Simulation summary

Si2Cl6 adsorbed on the bare (111) facet of Ir, associative (non-dissociative) adsorption at 0.98 nm⁻² by r2SCAN+rVV10 (remark: at best metastable, as a reacted form is lower in r2SCAN+rVV10) → closest-contact distance between adsorbate Cl and surface Ir atoms not bonded to each other 3.22 Å, maximum adsorption-induced Si–Si bond length change 0.035 Å, largest change in d(Si–Cl) from the free to the adsorbed molecule 0.009 Å